DFT results

Crystal, Symmetry, Case, Method, Remark, Result
CuAu-I ordered In0.5Ga0.5As, "P-4m2, no. 115", "Sn_In-H_i complex, In and Ga in alternate (001) planes (the real alloy is mostly random), charge 0, atom: As with 2 Ga at 2.48 to 2.50 Å, 1 Sn at 2.61 Å and 1 In at 2.64 Å, 2.6 Å from the defect", HSE06 ΔSCF on r2SCAN geometries, such values missed their lab check; one k-point can split like atoms by about 0.3 eV, As 3d XPS chemical shift relative to the defect-free host 0.12 eV
Al2O3 on the As-terminated In0.5Ga0.5As(001) surface, -, "As atom (bonded to 1 H at 1.51 Å, 1 Al at 2.45 Å, 1 Ga at 2.53 Å and 1 In at 2.66 Å; bonded to the added H; 1.4 Å into the In0.5Ga0.5As from the interface) at a regular As-As bond with added 2 H (charge +2; 1.1 Å into the In0.5Ga0.5As from the interface) in a stack", PBEsol ΔSCF on HSE06 geometries, atoms' shifts narrowly missed their lab check; one small model of the interface; the alloy is an ordered stand-in; atoms move off their sites, "defect-induced shift in the As 3d binding energy of the same atom 0.67 eV; As 3d chemical shift due to initial-state effects, relative to the same atom in the defect-free system 0.39 eV; contribution of final-state screening to the arsenic 3d XPS shift compared with the same atom without the defect 0.28 eV"